{"formula": "amorphous In-Ga oxide (In:Ga = 1:5)", "case": "O atom (bonded to 3 Ga; 2.44 Å from the defect) at an O vacancy with one H 4.1 Å away (charge +1; as H on metal; the missing O was bonded to 3 Ga; the metals nearest to the vacant site are Ga at 2.2 Å, Ga at 2.6 Å, Ga at 2.9 Å, Ga at 3.1 Å and Ga at 3.1 Å)", "xc": "r²SCAN", "remark": "not checked against measurements; a learned potential made the glass; without the cell's charged background, about 0.2 eV higher per unit of positive charge; with the core hole its sign may differ", "initial-state oxygen 1s core-electron binding energy minus its mean value in the film without defects [eV]": 1.08, "O 1s BE shift (initial state only, same atom, defective minus pristine) [eV]": 0.77}
{"formula": "amorphous mixed oxide of indium, gallium and zinc in the atomic proportions 4:2:3", "case": "O atom (bonded to 1 In and 3 Zn; 2.98 Å from the defect) at interstitial H (charge -1; as H on metal; nearest metals Zn at 1.6 Å, In at 2.0 Å, Zn at 2.7 Å, Zn at 2.8 Å and Zn at 3.1 Å)", "xc": "r²SCAN", "remark": "not checked against measurements; a learned potential made the glass; usually not the lowest form at this charge; includes a lasting rearrangement of the glass; without the cell's charged background, about 0.2 eV higher per unit of positive charge; with the core hole its sign may differ", "initial-state oxygen 1s core-electron binding energy minus its mean value in the film without defects [eV]": 0.19, "O 1s BE shift (initial state only, same atom, defective minus pristine) [eV]": 0.06}
{"formula": "indium gallium oxide (amorphous, 1 In per 2 Ga)", "case": "O atom (bonded to 3 Ga; 2.76 Å from the defect) at an O vacancy (charge 0; the missing O was bonded to 2 In and 1 Ga; nearest metals Ga at 1.6 Å, In at 1.7 Å, In at 2.7 Å, In at 2.9 Å and Ga at 3.4 Å)", "xc": "r²SCAN", "remark": "not checked against measurements; a learned potential made the glass; with the core hole its sign may differ", "initial-state oxygen 1s core-electron binding energy minus its mean value in the film without defects [eV]": -0.03, "O 1s BE shift (initial state only, same atom, defective minus pristine) [eV]": -0.27}
{"formula": "indium zinc oxide (amorphous, 5 In per 1 Zn)", "case": "O atom (bonded to 2 In and 2 Zn; 3.54 Å from the defect) at an O vacancy with one H 3.4 Å away (charge -1; as H on metal; the missing O was bonded to 3 In and 1 Zn; the metals nearest to the vacant site are In at 1.7 Å, In at 2.0 Å, In at 2.4 Å, In at 2.5 Å and Zn at 3.7 Å)", "xc": "r²SCAN", "remark": "not checked against measurements; a learned potential made the glass; the structure isn't a minimum in HSE06; it may ionize in a larger cell; metals trap two of the electrons, and in HSE06 such forms are almost never as stable as charge +1; without the cell's charged background, about 0.2 eV higher per unit of positive charge; with the core hole its sign may differ", "initial-state oxygen 1s core-electron binding energy minus its mean value in the film without defects [eV]": 0.40, "O 1s BE shift (initial state only, same atom, defective minus pristine) [eV]": -0.10}
{"formula": "amorphous In-Ga-Zn oxide (In:Ga:Zn = 1:3:6)", "case": "O atom (bonded to 1 In, 1 Ga and 2 Zn; 1.74 Å from the defect) at an O vacancy (charge 0; the missing O was bonded to 1 Ga and 3 Zn; nearest metals Zn at 1.7 Å, Zn at 1.7 Å, Zn at 1.9 Å, Ga at 2.1 Å and Ga at 3.3 Å)", "xc": "r²SCAN", "remark": "not checked against measurements; a learned potential made the glass; with the core hole its sign may differ", "initial-state oxygen 1s core-electron binding energy minus its mean value in the film without defects [eV]": -0.32, "O 1s BE shift (initial state only, same atom, defective minus pristine) [eV]": 0.26}
{"formula": "indium zinc oxide (amorphous, 1 In per 2 Zn)", "case": "O atom (bonded to 2 In and 2 Zn; 3.35 Å from the defect) at an O vacancy (charge +2; the missing O was bonded to 2 In and 2 Zn; nearest metals Zn at 1.9 Å, In at 1.9 Å, Zn at 2.0 Å, In at 2.5 Å and Zn at 3.0 Å)", "xc": "r²SCAN", "remark": "not checked against measurements; a learned potential made the glass; without the cell's charged background, about 0.2 eV higher per unit of positive charge; with the core hole its sign may differ", "initial-state oxygen 1s core-electron binding energy minus its mean value in the film without defects [eV]": 0.11, "O 1s BE shift (initial state only, same atom, defective minus pristine) [eV]": 0.08}
{"formula": "indium zinc oxide (amorphous, 1 In per 1 Zn)", "case": "O atom (bonded to 1 In and 3 Zn; 3.94 Å from the defect) at an O vacancy holding two H (charge +2; as one H on metal and a hydroxyl; the missing O was bonded to 2 In and 2 Zn; nearest metals Zn at 1.9 Å, In at 2.1 Å, Zn at 2.6 Å, In at 3.0 Å and In at 3.6 Å)", "xc": "r²SCAN", "remark": "not checked against measurements; a learned potential made the glass; without the cell's charged background, about 0.2 eV higher per unit of positive charge; with the core hole its sign may differ", "initial-state oxygen 1s core-electron binding energy minus its mean value in the film without defects [eV]": 0.04, "O 1s BE shift (initial state only, same atom, defective minus pristine) [eV]": -0.02}
{"formula": "amorphous In-Ga oxide (In:Ga = 2:1)", "case": "O atom (bonded to 3 In and 1 Ga; 2.86 Å from the defect) at an O vacancy holding two H (charge +2; as one H on metal and a hydroxyl; the missing O was bonded to 2 In and 2 Ga; nearest metals Ga at 1.9 Å, In at 2.2 Å, In at 2.3 Å, Ga at 3.3 Å and Ga at 3.5 Å)", "xc": "r²SCAN", "remark": "not checked against measurements; a learned potential made the glass; without the cell's charged background, about 0.2 eV higher per unit of positive charge; with the core hole its sign may differ", "initial-state oxygen 1s core-electron binding energy minus its mean value in the film without defects [eV]": -0.03, "O 1s BE shift (initial state only, same atom, defective minus pristine) [eV]": 0.03}